[r2SCAN+rVV10] H-Ge(111) surface with each top Ge atom singly terminated, etch step (*Ge)2Ge(OH)2 + HF(g) → (*Ge)GeF(OH)2 + *GeH (HF breaking the Ge-Ge back bond; once the site has reacted with 1 H2O), 1.25 nm² cell: newly formed Ge–F bond distance in the product state = 1.78 Å, newly formed Ge–H bond distance in the product state = 1.53 Å